CrCo5 (Amm2), (001) surface
functional: learned potential, on a structure that it relaxed and DFT didn't
adsorption energy of H2O by a learned potential, on a structure that it relaxed and DFT didn't: -0.52 eV
adsorption energy of NH3 by a learned potential, on a structure that it relaxed and DFT didn't: -0.92 eV
adsorption energy of H2O less that of NH3 by a learned potential, on a structure that it relaxed and DFT didn't: 0.40 eV

BaAg₄As₂ (101̄4) (R3̄m), slab: large
functional: learned potential, on a structure that it relaxed and DFT didn't
adsorption energy of H2O by a learned potential, on a structure that it relaxed and DFT didn't: -0.78 eV
adsorption energy of NH3 by a learned potential, on a structure that it relaxed and DFT didn't: -0.78 eV
adsorption energy of H2O less that of NH3 by a learned potential, on a structure that it relaxed and DFT didn't: -0.008 eV